Simulation summary

single Cl-for-O substitution in an amorphous oxide with cation composition In:Ga:Zn = 1:3:2, at an O site originally bonded to Ga at 1.82 Å, Ga at 1.88 Å, Zn at 1.94 Å, Fermi level at the conduction band minimum, against ½Cl2 and ½O2 by DFT-HSE06 (remark: a learned potential made the glass; not checked against measurements; one site in one model; the ion has left its site, so it's more like an interstitial near a neutral vacancy) → formation energy in charge state -1 2.95 eV
gaseous Ir(acac)(CO), name: (acetylacetonato)(carbonyl)iridium by ωB97X-D3(BJ) → ZPE 3.349 eV
Σ79 (11 1 6)[11-2] symmetric tilt grain boundary in bcc W by LAK + Landauer transport (remark: the same calculation in r2SCAN missed its lab check) → Sharvin-corrected specific resistance 1.52 fΩ m², mean electron reflection probability 52.9 %, Landauer–Büttiker conductance per unit area 0.3486 ×10¹⁵ S/m²
an isolated pair of neutral Mn and I atoms, lowest electronic state found, head-on collision, by centre-of-mass energy by scalar-relativistic MP2 (remark: not checked against measurements; less sure, as one determinant describes the pair poorly) → classical turning point at 1 eV 1.987 Å, classical turning point at 3 eV 1.892 Å, classical turning point at 10 eV 1.670 Å
missing N atom near the SiO$_2$-on-Si$_3$N$_4$ interface, 0.3 Å into the amorphous Si3N4 from interface 2, at a site bonded to 3 Si, Fermi level at the VBM of amorphous Si3N4, against N2 molecules by HISS (remark: one site in one model; not checked against measurements) → defect formation energy in charge state +1 0.56 eV, defect formation energy in charge state 0 4.44 eV, defect formation energy in charge state -1 6.97 eV
initially bare Si0.5Ge0.5(100), with buckled dimers (p(2×2)), after adsorbing 4.9 Br per nm², removal of one surface atom as GeBr4(g), 1.23 nm² cell by HSE06//r2SCAN+rVV10 (remark: not checked against measurements; an upper bound; one random arrangement of the alloy) → removal energy at the easiest site found, with any ligands taken from the surface 5.89 eV
HF adsorbed on the Mo(110) surface precovered with 7.1 × 10^14 F atoms/cm², 1.12 nm² cell by rev-vdW-DF2 (remark: the layer rearranges into a higher form than its reference, and a lower one may exist; an adsorbed state may be short-lived) → net charge of the adsorbed species by Bader analysis -0.01 e, adsorbate-induced work function change -0.20 eV, harmonic ν$_{max}$ of the adsorbate 2701 1/cm
OH-terminated amorphous HfO$_2$ (6.7 OH nm⁻²), reaction Zr(NMe2)4 → ZrC8H24N4(H)* (in which the surface's O-H bond parts, with what it took from the surface in brackets; Zr(NMe2)4 = tetrakis(dimethylamido)zirconium), 1.19 nm² cell by rev-vdW-DF2//r2SCAN+rVV10 (remark: not checked against measurements; one patch of a glass that a learned potential made) → reaction energy from the separated reactants to the adsorbed products -2.48 eV
NaPd3H2 [Cmmm], r2SCAN structure, axes c < a < b by r2SCAN + SOC + Boltzmann transport with a constant mean free path (remark: not checked against measurements) → orbital magnetoresistance with the field perpendicular to the current (three-axis average, field × mean free path = 100 T nm) 0.57 %, orbital magnetoresistance with the field perpendicular to the current (three-axis average, field × mean free path = 1000 T nm) 24 %, orbital Δρ/ρ (B ∥ I, three-axis average, Bℓ = 100 T nm) 0.29 %, orbital Δρ/ρ (B ∥ I, three-axis average, Bℓ = 1000 T nm) 9.6 %
an adlayer of atomic I on Si-terminated tetragonal MoSi2(112), 1.24 nm² cell by rev-vdW-DF2 → work function Φ at 4.8 nm⁻² 5.38 eV, average QTAIM (Bader) charge per adsorbate at 4.8 nm⁻² -0.41 e
C(ads) layer on Si/Ti-terminated TiSi$_2$(131) (C54 structure with a < b < c), 1.11 nm² cell by rev-vdW-DF2 (remark: the surface itself rearranges; may be far too high, as forms that rebuild the surface were set aside) → work function Φ at 10.0 nm⁻² 4.96 eV, average QTAIM (Bader) charge per adsorbate at 10.0 nm⁻² -2.29 e
atomic N adsorbed on 4H-SiC(0001), with one OH on each top Si atom, coverage 1.02 per nm², reacted: NH (with H from the surface, on O) by ωB97M-V//r2SCAN+rVV10 (remark: not checked against measurements; an idealized termination; other products may be lower) → reactive adsorption energy E$_{ads}$ vs. gas-phase adsorbate (more negative = stronger binding) -1.30 eV
free pair of neutral beryllium and titanium atoms, lowest electronic state found, classical scattering by the repulsive part of the potential, by centre-of-mass energy by scalar-relativistic PBE0 (remark: not checked against measurements) → transport cross section at 100 eV 1.76 Å², transport cross section at 300 eV 0.900 Å², transport cross section at 1000 eV 0.359 Å², transport cross section at 3000 eV 0.135 Å²
interstitial O in amorphous In-Ga-Zn-O with an In:Ga:Zn atomic ratio of 2:3:1, at a site where it rests at charge 0 as a peroxide ion, with O bonded to In at 2.11 Å, In at 2.17 Å, and O bonded to In at 2.12 Å, In at 2.12 Å, Fermi level at the conduction band minimum, against ½O2 by HISS (remark: a learned potential made the glass; not checked against measurements, and a related check on crystals missed; one site in one model) → formation energy in charge state 0 1.30 eV, formation energy in charge state -2 -2.17 eV
amorphous SiO2 with 4.1 OH per nm², MoO2Br2 adsorbed on a full inhibitor layer of (dimethylamino)trimethylsilane (bound by SiMe3(NMe2) + H* → SiC3H9* + C2H7N; 2.8 per nm²), less one molecule per cell,, 1.45 nm² cell by HSE06-D3(BJ)//r2SCAN+rVV10 (remark: not checked against measurements; one patch of a glass that a learned potential made; the slab has a lower form) → adsorption energy for molecular (undissociated) adsorption, negative if favorable -0.72 eV
Al6 cluster adsorbed on monolayer WSe$_2$, lowest form found, unreacted with the surface by HSE06+D3(BJ)//r2SCAN+rVV10 (remark: the same calculation in r2SCAN+rVV10 missed its lab check; the program warned about an electronic state) → cluster binding energy per atom vs. separated adatoms on the surface (positive = bound) 1.17 eV
zincblende gallium antimonide [No. 216], Mg replacing Ga, charge -1, no free-carrier scattering by HSE06 (partly with r2SCAN force constants) + T-matrix and Boltzmann transport (remark: the same calculation in r2SCAN missed its lab check on dopants that give free carriers; the defect's scattering is probably a little low) → critical defect concentration for a 10% drop in κ$_L$ at 300 K 1.3e+19 cm^-3, critical defect concentration for a 50% drop in κ$_L$ at 300 K 1.9e+20 cm^-3
wet-etch step in which NH$_3$ in water breaks the Si-O bond of the SiO$_2$ cluster model Si(OH)$_3$-OSi(OH)$_3$, 3 further explicit waters, etchant at 1 mol/L, associative path by ωB97M-V/C-PCM//B3LYP-D4 (remark: this method missed its lab check; the change with temperature is unreliable) → log10 k (Eyring, per bond, k in s⁻¹, 80 °C, 1 M etchant) -3.9
tetragonal barium titanate [No. 99], Ru replacing Ba by DFT-HSE06 (remark: the perfect host is probably unstable at 0 K) → nearest-neighbour Ru–O distance, charge state +2 1.90 Å, distance of the Ru atom from the lattice site, charge +2 1.24 Å, nearest-neighbour Ru–O distance, charge state +1 1.88 Å, distance of the Ru atom from the lattice site, charge +1 1.04 Å, nearest-neighbour Ru–O distance, charge state 0 1.97 Å, distance of the Ru atom from the lattice site, charge 0 1.06 Å
Si–Si hydrolysis of SiH$_2$(SiH$_3$)-SiH$_3$ (silicon cluster model, aqueous, NH$_3$-assisted), 3 further explicit waters, etchant at 1 mol/L, associative path by ωB97M-V/C-PCM//B3LYP-D4 (remark: this method missed its lab check) → free energy of the pre-reaction complex with respect to the isolated reactants at 25 °C 35.7 kJ/mol, relative Gibbs energy of TS1 (Si-O formation, 25 °C, separated reactants taken as zero) 81.1 kJ/mol, free energy of intermediate 1 (adduct) at 25 °C with respect to the separated reactants 75.1 kJ/mol, Gibbs free energy of TS2 (Si–Si bond cleavage) relative to the separated reactants at 25 °C 90.6 kJ/mol, G(INT2) − G(separated reactants) at 25 °C (bond broken, new group on the center) 76.7 kJ/mol, G(TS3, H transfer) − G(isolated reactants) at 25 °C 78.5 kJ/mol
gaseous SnH2(OH)2, name: dihydridodihydroxotin by binary-encounter-Bethe (BEB) theory on Hartree-Fock orbitals with an ωB97M-V threshold (remark: not checked against measurements) → maximum total electron-impact ionization cross section 7.65 Å², E(σ$_{max}$) for electron-impact ionization 80 eV
the first transition state in the aqueous cleavage of the Si-O bond of Si(OH)-O at a bridgehead of the cage Si(OSiH2O)3SiH (a cluster model of SiO2) by H3PO4, 3 further explicit waters, etchant at 1 mol/L, associative path; at this point: Si-O forms by ωB97M-V/SMD//B3LYP-D4 → Wiberg bond index of the Si–O bond to the leaving group 0.63, intrinsic atomic orbital partial charge on the central silicon atom 1.89 e, partial charge on the leaving oxygen from intrinsic atomic orbital analysis -1.02 e, Wiberg bond index of the forming Si–O bond 0.22
gaseous MoOCl(NEt2), name: chloro(diethylamido)oxomolybdenum by r2SCAN-D4//ωB97X-D3(BJ) (remark: the singlet is spin-contaminated, so the true gap may differ much; a ground state's spin is unsure) → electronic energy difference (singlet minus triplet) 0.06 eV
silicon (100) surface in the 2×1 reconstruction with one chlorine atom at each end of every dimer, etch step (*Si)2(*SiCl)Si• + CH2F2(g) → (*Si)2(*SiCl)SiF + CH2F(g) (the dangling bond taking F from CH2F2), 1.18 nm² cell by transition-state theory on rev-vdW-DF2//r2SCAN+rVV10 (remark: r2SCAN+rVV10 missed its lab check on barriers; semilocal DFT tends to lower or remove radicals' barriers) → log₁₀ of the barrier-crossing rate (s⁻¹ per free site) from the gas phase at 25 °C and 1 Torr -3.5, log₁₀ of the barrier-crossing rate (s⁻¹ per free site) from the gas phase at 250 °C and 1 Torr -0.6, log₁₀ of the barrier-crossing rate (s⁻¹ per free site) from the gas phase at 600 °C and 1 Torr 1.2, log₁₀[k(25 °C)/s⁻¹] for reaction from the adsorbed complex 4.0, log₁₀[k(250 °C)/s⁻¹] for reaction from the adsorbed complex 7.8
β-silicon nitride [No. 176], Pt in an interstitial position, net spin 0 μB at charge +2 and 1 μB at charge +1 by DD-r2SCAN (remark: the spin is unsure) → ΔQ in the one-dimensional configuration coordinate diagram (+2/+1) 1.66 amu^½ Å, maximum atomic displacement between charge states +2 and +1 0.18 Å
free pair of neutral beryllium and nitrogen atoms, lowest electronic state found, relative to the separate atoms by scalar-relativistic PBE0 (remark: not checked against measurements) → interatomic potential at 0.05 Å 5947.1 eV, interatomic potential at 0.07 Å 3829.4 eV, interatomic potential at 0.1 Å 2328.1 eV, interatomic potential at 0.125 Å 1666.1 eV, interatomic potential at 0.15 Å 1242.4 eV, interatomic potential at 0.2 Å 741.7 eV
cubic gallium phosphide, native P interstitial, charge +1, Cs symmetry, local vibrational mode: the 2nd highest of 6 found about its light atoms, mainly a stretch of Ga-P by PBEsol at r2SCAN's lattice (remark: further local modes may be missing) → vibrational wavenumber in the harmonic approximation using a cell with 64 sites and a single k point 441 1/cm
Zn-Hf co-doped wurtzite GaN with 12.5% Zn and 12.5% Hf on the cation sites, stress-free, one quasi-random Ga36Zn6Hf6N48 cell, single domain by DFT-HSE06 (remark: the same calculation in r2SCAN+rVV10 missed its lab check) → piezoelectric coefficient d$_{33}$ 7.2 pm/V, piezoelectric coefficient d$_{31}$ -3.0 pm/V, piezoelectric coefficient d$_{15}$ -2.9 pm/V, piezoelectric strain coefficient d33,f of a laterally clamped film, along c 4.93 pm/V
rocksalt titanium nitride [No. 225], F interstitial migration, path: the lowest for long-range travel by RPBE (remark: not checked against measurements) → ΔP$_{min}$, lowest principal value of the transition-state elastic dipole tensor less the orientational average of the ground-state one (P > 0 for expansion) -16.0 eV, second-largest eigenvalue of the migration dipole tensor P$_{sad}$ − ⟨P$_{gs}$⟩, ground state averaged over its orientations, positive sign for dilation 8.7 eV, largest principal value of the saddle-point elastic dipole tensor relative to the orientationally averaged ground-state dipole tensor (positive for lattice expansion) 18.5 eV
α-Al2O3 [R-3c], interstitial Al, charge +1 by DFT-r2SCAN (remark: such values missed their lab check) → O 1s binding-energy shift from the defect-free crystal in the initial-state approximation (average of 3 atoms 1.9 Å from the defect center) 1.12 eV, O 1s binding-energy shift from the defect-free crystal in the initial-state approximation (average of 3 atoms 2.2 Å from the defect center) -0.46 eV, initial-state chemical shift of the oxygen 1s binding energy for one atom 3.2 Å from the centre of the defect, referenced to the perfect lattice 0.36 eV, O 1s binding-energy shift from the defect-free crystal in the initial-state approximation (average of 3 atoms 3.8 Å from the defect center) 0.69 eV
NiAs-type SnCu [No. 194] by PBEsol + Boltzmann transport (remark: the same calculation in r2SCAN missed its lab check) → a-axis phonon-limited resistivity at 373 K 6.27 uOhm cm, phonon-limited electrical resistivity along c at 373 K 8.40 uOhm cm, average electrical resistivity over crystal directions at 373 K, phonon scattering only 6.85 uOhm cm
tungsten disilicide (WSi$_2$) [No. 139], In replacing W by PBEsol on r2SCAN geometries (remark: not checked against measurements; may not be converged with the cell's size) → solution energy of In relative to bulk In and bulk W 5.23 eV